DFT results

formula & space group & case & method & result \\
\hline
PtSnSb & P213 & (100) surface & PET-MAD (on structures that it relaxed, not DFT) & energy barrier for dissociating gaseous H$_2$O on the surface from a machine learning force field (MLFF), with structures optimised by the same model 0.36 eV; dissociation barrier of adsorbed H$_2$O (MLIP, on MLIP-relaxed structures) 0.83 eV \\
Pt5AlP & P4/mmm & (001) surface & RPBE & RPBE-calculated hydrogen adsorption energy ΔE_H* -0.30 eV \\
monoclinic cadmium orthotellurate (001) surface & - & - & the study of adsorption in HSE06+D4 (starting from r2SCAN's structures) & H adsorption energy (HSE06+D4) -0.18 eV \\
rhombohedral Bi$_2$Hg$_5$Si$_4$F$_{36}$ & #148 & - & HSE06+D3 & net spin moment 0.00 μB/atom \\